DFT results

| formula | symmetry | method | remark | bulk modulus [GPa] |
|---|---|---|---|---|
| Li2S2ScSe2Tl | P1, no. 1 | PET-OMat-S (machine-learned potential) | - | 31 |
| Mo3V | P4/mmm, no. 123 | MACE-MPA-0 (machine-learned potential) | - | 292 |
| GeLiP | P3m1, no. 156 | DFT-PBEsol | - | 42 |
| PbSi2Sn3 | Imm2, no. 44 | PET-OMAD-S (machine-learned potential) | - | 47 |
| SnTi2Zn | P4/mmm, no. 123 | DFT-PBEsol | - | 120 |
| Ba2Cu3O6Sr | C2/m, no. 12 | DFT-PBEsol | - | 114 |
| ordered Mg0.5Cd0.5Cu | Fm-3m, no. 225 | DFT-PBEsol | - | 94 |
| Al2CoMoNi2 | I4/mmm, no. 139 | SevenNet-l3i5 (machine-learned potential) | - | 173 |
| Mg2Pt3Si | R-3m, no. 166 | SevenNet-l3i5 (machine-learned potential) | - | 150 |
| F6InSb | R-3, no. 148 | PET-MAD-S 1.6+D3(BJ) (machine-learned potential) | - | 22 |
| Pb2SeS | C2/m | DFT-PBEsol | - | 57 |
| ordered Ba0.75Ca0.25Si2 | R32, no. 155 | MACE-MPA-0 (machine-learned potential) | - | 60 |
| HfMoZr | P3m1, no. 156 | DFT-PBEsol | - | 139 |
| ordered Mg0.375Cd0.625S0.625Te0.375 | P3m1, no. 156 | PET-OMat-S (machine-learned potential) | - | 44 |
| BaCdGa3 | I-4m2 | PET-MAD-S 1.6 (machine-learned potential) | - | 46 |
| F6SnTi | Fm-3m, no. 225 | PET-MAD-S 1.6 (machine-learned potential) | - | 48 |
| AgCl6InLi2 | R3, no. 146 | MACE-MPA-0 (machine-learned potential) | - | 26 |
| KRbSrCd2S4 | Cm | PET-OMat-S+D3(BJ) (machine-learned potential) | - | 27 |
| Ca6AgAuIn4 | I4/mmm | DFT-PBEsol | - | 42 |
| HgSeSnTe | Pmc21, no. 26 | optB88-vdW | - | 26 |
| RhNiHg2 | P4/mmm | DFT-HSE06 | - | 148 |
| AlNaPoTe | Ima2, no. 46 | PET-MAD-S 1.6 (machine-learned potential) | - | 23 |
| CoFeMoSi | F-43m, no. 216 | DFT-HSE06 | - | 218 |
| MgZn5S5Se | Cm | PET-OMAD-S (machine-learned potential) | - | 69 |
| Cs2KOI | P4/mmm | PBEsol+D4 | - | 19 |
| AgGa2LiSe3Te | P1, no. 1 | DFT-PBEsol | - | 44 |
| B27 SiTi | - | DFT-PBEsol | - | 156 |
| ordered KTe0.5Se1.5 | Cc, no. 9 | DFT-r2SCAN | doubtful: it relaxed to a cell whose proportions differ from the given one's by over 8% | 13 |
| CuGeSiTa | P4/nmm, no. 129 | DFT-HSE06 | - | 168 |
| Te2TlY | C2/m, no. 12 | PET-OMAD-S (machine-learned potential) | - | 35 |
| Ru2AuAl3 | P4/mmm | PET-OMat-S (machine-learned potential) | - | 166 |
| CdP2 | I4122, no. 98 | DFT-r2SCAN | - | 53 |